Calculated properties

D022 VAl3, tungsten replacing aluminum (W_Al) (site 2 of 2), 6.67% W / HSE06 hybrid DFT / DOS within ~0.4 eV of E_F 0.313 states/eV per atom
delafossite PdCoO2, rhodium replacing cobalt (RhCo), 1 in 7 / r2SCAN meta-GGA / DOS within ~0.4 eV of E_F 0.183 states/eV per atom
BaSr2Ca3 in P4/mmm, neutral barium vacancy (VBa), 24-atom cell / r2SCAN meta-GGA / DOS within ~0.4 eV of E_F 1.401 states/eV per atom
ScHfRuNi in F-43m / HSE06 hybrid DFT / DOS within ~0.4 eV of E_F 0.507 states/eV per atom
Sc2C in P-3m1, gold replacing scandium (AuSc), 1 in 18 / r²SCAN+SOC / DOS within ~0.4 eV of E_F 0.647 states/eV per atom
NbW6Mo5 in Immm / BEEF-vdW / DOS within ~0.4 eV of E_F 0.500 states/eV per atom
Hf7C3 in R-3m, neutral carbon vacancy (VC) (site 2 of 2), 30-atom cell / r²SCAN+SOC / DOS within ~0.4 eV of E_F 0.605 states/eV per atom
CaMg5Ga2 in Immm, Ge substituting for Ga, 1 in 6 / DFT-LDA / DOS within ~0.4 eV of E_F 0.373 states/eV per atom
TiMoPd6 in Pmm2, neutral Pd vacancy (site 3 of 4), 32-atom cell / r²SCAN+SOC / DOS within ~0.4 eV of E_F 0.655 states/eV per atom
Hf5Si3 in P63/mcm, Sc substituting for Hf (15-fold site), 3.33% Sc / DFT (PBEsol) / DOS within ~0.4 eV of E_F 0.479 states/eV per atom
YbNi4Cd in F-43m, iron replacing nickel (FeNi), 1 in 16 / HSE06 hybrid DFT (remark: doubtful) / DOS within ~0.4 eV of E_F 0.389 states/eV per atom / total magnetic moment per cell 9.077 Bohr magnetons
SrIrZnO5 in C2/c, Cd substituting for Zn, 1 in 4 / DFT (PBEsol) / DOS within ~0.4 eV of E_F 0.611 states/eV per atom / spin polarisation near the Fermi level -3.78 % / total magnetic moment per cell 5.381 Bohr magnetons / maximum spin magnetic moment on a single atom 0.575 Bohr magnetons
Ni5In3 in Cmmm / GAM (remark: doubtful: the average over energy may be far from the value at the Fermi level itself, and can even change the other way) / DOS within ~0.4 eV of E_F 0.588 states/eV per atom
Ta2AlC MAX phase in P63/mmc / HISS / DOS within ~0.4 eV of E_F 0.253 states/eV per atom
MnAu5Cu2 in Pbam / r2SCAN meta-GGA / DOS within ~0.4 eV of E_F 0.301 states/eV per atom / spin polarisation near the Fermi level -12.50 % / maximum spin magnetic moment on a single atom 4.295 Bohr magnetons
skutterudite YRu4P12 / r²SCAN+SOC / DOS within ~0.4 eV of E_F 0.189 states/eV per atom
PdRh2S4 in I41/amd, neutral sulfur on the rhodium site (SRh), 28-atom cell / MS-PBEl / DOS within ~0.4 eV of E_F 0.480 states/eV per atom
Pt5ZnAs in P4/mmm, phosphorus replacing arsenic (PAs), 1 in 4 / DFT (PBEsol) / DOS within ~0.4 eV of E_F 0.463 states/eV per atom
full-Heusler HfCo2Ga, neutral gallium vacancy (VGa), 32-atom cell / HSE03 / DOS within ~0.4 eV of E_F 0.659 states/eV per atom / spin polarisation near the Fermi level -40.95 % / total magnetic moment per cell 18.08 Bohr magnetons / maximum spin magnetic moment on a single atom 1.568 Bohr magnetons
Ti3Rh6FeCo2 in C2/m / DFT (PBEsol) (remark: not the ground state) / DOS within ~0.4 eV of E_F 1.061 states/eV per atom / spin polarisation near the Fermi level -9.97 % / Voigt–Reuss–Hill shear modulus 120.8 GPa / Young's modulus (Voigt–Reuss–Hill average) 309.9 GPa / highest Γ-point phonon frequency of the simulation cell 273.7 cm⁻¹ / maximum spin magnetic moment on a single atom 2.266 Bohr magnetons
RuNbO4 in P-421m, Se substituting for O (next to 1 Nb and 2 Ru), 1 in 16 / MS1 / DOS within ~0.4 eV of E_F 0.309 states/eV per atom
Li3BaTa4O12 in Im-3, neutral lithium vacancy (VLi), 40-atom cell / DFT (PBEsol) (remark: doubtful: the average over energy may be far from the value at the Fermi level itself, and can even change the other way) / DOS within ~0.4 eV of E_F 0.105 states/eV per atom
MgY8S4 in C2/m, neutral interstitial carbon (C_i), 26-atom cell / r²SCAN+D3(BJ) / DOS within ~0.4 eV of E_F 0.630 states/eV per atom
Mg14NbBi in P-6m2, neutral magnesium vacancy (VMg) (next to 12 Mg), 48-atom cell / OFR2 / DOS within ~0.4 eV of E_F 0.487 states/eV per atom
Fe3PtNi4 in Cmmm / DFT-LDA / DOS within ~0.4 eV of E_F 0.981 states/eV per atom / spin polarisation near the Fermi level -45.66 % / maximum spin magnetic moment on a single atom 2.723 Bohr magnetons
Zr4N in Pm-3m, O substituting for N, 1 in 8 / DFT-LDA / DOS within ~0.4 eV of E_F 0.874 states/eV per atom
Ni6AgS8 in R-3, selenium replacing sulfur (SeS) (next to 1 Ag and 3 Ni), 1 in 16 / SOGGA / DOS within ~0.4 eV of E_F 0.584 states/eV per atom
La4Pt3Zn in Pmm2 / HSE06 hybrid DFT / DOS within ~0.4 eV of E_F 0.659 states/eV per atom
Sr4Au2N in I4/mmm / DFT (PBEsol) / DOS within ~0.4 eV of E_F 0.496 states/eV per atom
Ni3Sb in Pm-3n, neutral antimony vacancy (VSb), 32-atom cell / DFT (PBEsol) (remark: doubtful: the average over energy may be far from the value at the Fermi level itself, and can even change the other way) / DOS within ~0.4 eV of E_F 1.439 states/eV per atom
SrCo3Rh2P2 in Cm / vdW-DF3-opt2 / DOS within ~0.4 eV of E_F 0.989 states/eV per atom
Pt4In in C2/c / optB88-vdW / DOS within ~0.4 eV of E_F 0.629 states/eV per atom